First-principles data

Compound	Symmetry	lab value	Theory	Result
Pb5GeO8	P-1	-	r2SCAN+rVV10	crystal density 9.214 g cm⁻³; nearest-neighbor distance averaged over all atoms 2.043 Å; unit-cell parameter a 5.229 Å; b-axis length 5.457 Å; length of lattice vector c 8.022 Å; average of the 6 shortest interatomic distances from the Ge site 1.913 Å
Zn2SO4	P2/c	-	r2SCAN+D3(BJ)	crystal density 3.943 g cm⁻³; nearest-neighbor distance averaged over all atoms 1.648 Å; unit-cell parameter a 5.473 Å; b-axis length 4.336 Å; length of lattice vector c 8.066 Å; cell angle beta (conventional cell) 93.64 deg
A15 Mo3Pt	-	a = 4.989 Å (A15)	r²SCAN	crystal density 12.96 g cm⁻³; nearest-neighbor distance averaged over all atoms 2.565 Å; unit-cell parameter a 4.984 Å; average of the 14 shortest interatomic distances from the Mo site 2.896 Å
MoSTe	P-6m2	-	r2SCAN+rVV10	crystal density 6.555 g cm⁻³; nearest-neighbor distance averaged over all atoms 2.572 Å; unit-cell parameter a 3.346 Å; length of lattice vector c 13.36 Å; average of the 6 shortest interatomic distances from the Mo site 2.572 Å
CdHg3MgSe5	C222	-	HSE06	crystal density 6.546 g cm⁻³; nearest-neighbor distance averaged over all atoms 2.626 Å; unit-cell parameter a 6.135 Å; b-axis length 30.56 Å; length of lattice vector c 6.133 Å
Nb3AsS6	P2_1/m	-	rev-vdW-DF2	crystal density 4.994 g cm⁻³; nearest-neighbor distance averaged over all atoms 2.443 Å; unit-cell parameter a 10.33 Å; b-axis length 3.376 Å; length of lattice vector c 10.96 Å; cell angle beta (conventional cell) 108.2 deg
ordered Mg0.2Hg0.8S0.8Se0.2	Imm2	-	PBEsol	crystal density 6.725 g cm⁻³; nearest-neighbor distance averaged over all atoms 2.532 Å; unit-cell parameter a 4.183 Å; b-axis length 4.186 Å; length of lattice vector c 29.16 Å; average of the 4 shortest interatomic distances from the Hg site 2.575 Å
BaSrLuFeO6	F-43m	-	PBEsol	crystal density 7.141 g cm⁻³; nearest-neighbor distance averaged over all atoms 2.081 Å; unit-cell parameter a 8.006 Å; average of the 6 shortest interatomic distances from the Lu site 2.147 Å
Nb3Fe	P4/mmm	-	r²SCAN	crystal density 8.494 g cm⁻³; nearest-neighbor distance averaged over all atoms 2.770 Å; unit-cell parameter a 4.487 Å; length of lattice vector c 3.248 Å; average of the 8 shortest interatomic distances from the Fe site 2.770 Å
LiAgPbSe2	P2/c	-	r²SCAN	crystal density 6.426 g cm⁻³; nearest-neighbor distance averaged over all atoms 2.616 Å; unit-cell parameter a 7.171 Å; b-axis length 4.773 Å; length of lattice vector c 7.395 Å; cell angle beta (conventional cell) 101.5 deg
Ru7Ni3	C2/m	-	PBEsol	crystal density 11.69 g cm⁻³; nearest-neighbor distance averaged over all atoms 2.572 Å; unit-cell parameter a 13.32 Å; b-axis length 3.688 Å; length of lattice vector c 5.211 Å; cell angle beta (conventional cell) 101.2 deg
WN (tungsten mononitride)	Pnma	WN (hexagonal, P-6m2): density = 15940 kg/m³	r²SCAN	crystal density 16.16 g cm⁻³; nearest-neighbor distance averaged over all atoms 2.177 Å; unit-cell parameter a 5.708 Å; b-axis length 2.852 Å; length of lattice vector c 4.996 Å; average of the 8 shortest interatomic distances from the N site 2.357 Å